Computed values

Compound	Space group	Case	Method	Remark	Result	experiment
RbBrCl2	R-3m	-1% biaxial strain in the (0001) plane	evGW@r2SCAN	-	calculated E$_{g}$ (direct) 6.507 eV	-
C$_{10}$H$_{4}$Bi$_{2}$S$_{2}$	P2$_{1}$/c	-	r2SCAN+D3(BJ)	-	average Bi-site bond length (first coordination sphere) 2.168 angstrom	-
intermetallic ZrAu$_{5}$Ag$_{2}$	I4/mmm	-	r²SCAN	-	volume per atom 18.0 A^3/atom	-
D022 NbNi$_{3}$	-	+1.5% biaxial strain in the (001) plane	AM05	-	calculated band gap 0.00 eV	-
LiH$_{3}$N$_{3}$C$_{3}$Se$_{3}$Cl	R3m	at 2 GPa	r2SCAN+D3(BJ)	-	calculated band gap 1.05 eV	-
Hf5FeZn4	P4/mmm	-	r²SCAN	-	DOS near E$_{F}$ (about ±0.2 eV) 0.368 states/eV per atom; spin polarisation near the Fermi level 9.80 %; maximum atom-resolved spin moment 1.623 μB; orbital moment of the most magnetic element 0.051 μB	-
Ge-III	-	+1% biaxial strain in the (001) plane, other dimensions held	HSE	-	effective mass of electrons 0.10 m_0	unstrained Ge (Fd-3m): electron mass = 0.082 m_e (light electrons (smaller of two masses))
CaS$_{2}$C$_{2}$O$_{6}$H$_{6}$	R-3	-	HSE06+D3(BJ)	-	calculated band gap 6.62 eV	-
intermetallic MoRu$_{3}$	Pmm2	+2% uniaxial strain along [010]	GGA-PBEsol	-	DOS near E$_{F}$ (about ±0.2 eV) 0.919 states/eV per atom; average v$_{F}$ 4.604 10⁵ m/s; strain energy per atom 8.995 meV/atom; uniaxial normal stress (compression negative) 10.26 GPa	-
intermetallic MgPdAu$_{6}$	I4/mmm	-0.8% biaxial strain in the (001) plane	PET-OMat-S (machine-learned potential)	-	strain energy per atom 0.643 meV/atom; average in-plane stress (tensile positive) -0.774 GPa	-
Sn$_{4}$C$_{2}$AsSe	P-6m2	-	PET-MAD-S 1.6 (machine-learned potential)	-	softest optical mode frequency at q = 0 (negative if unstable) 47.60 cm⁻¹	-
moganite (SiO$_{2}$)	C2/c	+1.6% biaxial strain in the (010) plane	BKS (force field)	doubtful	strain energy per atom 3.833 meV/atom; average in-plane stress (tensile positive) 3.159 GPa	-
C$_{4}$Cl$_{3}$CoO$_{4}$Si	R3	-	DFT-LDA	-	calculated band gap 3.81 eV	-
ordered Pt$_{3}$In$_{0.5}$Al$_{0.5}$	P4/mmm	-	r2SCAN-L	-	DOS near E$_{F}$ (about ±0.2 eV) 0.764 states/eV per atom	-
intermetallic Co$_{4}$Mo$_{3}$	I4/mmm	-	EAM (force field)	doubtful: it relaxed to a cell whose proportions differ from the given one's by over 8%	softest optical mode frequency at q = 0 (negative if unstable) 92.42 cm⁻¹	-
WNi3	P63/mmc	-	r2SCAN+rVV10	-	DOS near E$_{F}$ (about ±0.2 eV) 0.918 states/eV per atom	-